Computed values

Hf3PtCu2Zn3 (space group P-62m), (10-10) surface, 5.9 Å film by r2SCAN+SOC → density of states within about 0.2 eV of the Fermi level 1.016 states/eV per atom
β1-AlCu₃ (space group #225), Ag_Cu defect (next to 8 Cu), 1 out of 24 by r2SCAN+SOC → density of states within about 0.4 eV of the Fermi level 0.264 states/eV per atom
F₆SrZn₂ (space group #12) by DFT (LDA) → shear modulus (Hill average) 14.40 GPa, Young's modulus (Hill average) 40.31 GPa, Poisson's ratio (Hill average) 0.400, longitudinal speed of sound in a polycrystal 4.415 km/s, transverse speed of sound in a polycrystal 1.801 km/s
CrB-type BNb, Mg_Nb defect, 1 out of 14 by DFT-HSE06 → density of states within about 0.4 eV of the Fermi level 0.205 states/eV per atom